Calculated properties

MnPtAl in P6<sub>3</sub>/mmc, No. 194 | r2SCAN meta-GGA | TDDFT absorption depth at 30.4 nm: 16.5 nm | TDDFT absorption depth at 58.4 nm: 9.8 nm | reflectivity at 30.4 nm (TDDFT): 0.93 % | reflectivity at 58.4 nm (TDDFT): 11.4 %